Computed values

Within rev-vdW-DF2, CdSn3O4 [P4mm, no. 99] (in the MgSn3O4 lattice) is found to have a mean NN distance of 2.219 Å and a mean bond length between the Cd site and its 4 nearest neighbours of 2.205 Å.
V5Mo4 [P-3m1, no. 164] (in the Nb5Mo4 lattice) was studied in r²SCAN, where its mean NN distance equals 2.740 Å and its mean radius of the first coordination shell around the vanadium site equals 2.959 Å.
Within rVV10, CdI2-type iron(II) bromide (++− spin pattern) is found to have a mean NN distance of 2.639 Å.
In2Pt [I4/mcm, no. 140] (in the In2Cu lattice) was studied in r²SCAN, where its mean NN distance equals 2.783 Å and its mean bond length between the Pt site and its 10 nearest neighbours equals 2.802 Å.
Within r²SCAN, TaPt2 [Fd-3m, no. 227] (in the TaCo2 lattice) is found to have a mean NN distance of 2.526 Å and a mean bond length between the Pt site and its 6 nearest neighbours of 2.389 Å.
CrAu3 [P63/mmc, no. 194] (udud magnetic order) was studied in PBEsol, where its mean NN distance equals 2.819 Å.
ordered Sr0.25Ca0.75Cu [P3m1, no. 156] (+2% strain along [1-100], no Poisson relaxation) was studied in r²SCAN, where its mean NN distance equals 2.752 Å, its shortest Sr–X distance (X in the first shell) equals 3.184 Å and its distance from strontium to the furthest atom in its first coordination sphere equals 3.222 Å.
LuSe2 [Pmmn, no. 59] (+3% strain along [100], no Poisson relaxation) was studied in PBEsol (remark: doubtful: the cells may differ in a second way, such as a distortion that only some of them made, so their differences needn't come from the stated change), where its mean NN distance equals 2.799 Å, its shortest Lu–X distance (X in the first shell) equals 2.866 Å and its distance from lutetium to the furthest atom in its first coordination sphere equals 3.060 Å.